compound, case, functional, remark, length of the breaking Pt-C bond in the transition state [angstrom], C-H separation at the saddle point for the nascent bond [angstrom], "absolute value of the transition-state imaginary frequency, frozen slab [cm-1]", transition-state net Bader charge of the adsorbate [e], ZPE correction to the forward barrier [eV]
reaction Pt(MeCp)(CH3)3* + H* → Pt(CH3)3* + MeCpH* on Si-terminated PtSi(011) (axes b < a < c), MeCpH: 1-methylcyclopentadiene, rev-vdW-DF2, "the saddle is only one stage's, and another may be higher; a much lower path may exist; DFT didn't follow the whole path", 2.24, 1.70, 549, -0.62, -0.07
the reaction Pt(CH3)* + H* → Pt* + CH4* on Pt(111), -, rev-vdW-DF2, "the saddle is only one stage's, and another may be higher; DFT didn't follow the whole path", 2.13, 1.56, 701, 0.16, 0.04